HSE06 on r2SCAN geometries run on melt-quenched amorphous InGaZnO4 (quench rate 270 K/ps), In atom (bonded to 6 O; 3.41 Å from the defect) at an O vacancy (charge 0; the missing O was bonded to 1 In, 1 Ga and 2 Zn; nearest metals Zn at 1.7 Å, Zn at 1.7 Å, Ga at 1.7 Å, In at 2.4 Å and In at 3.4 Å) (remark: such values missed their lab check, which had only other elements; a learned potential made the glass; includes a lasting rearrangement of the glass) finished: ¹¹⁵In quadrupolar coupling constant C_Q = -207 MHz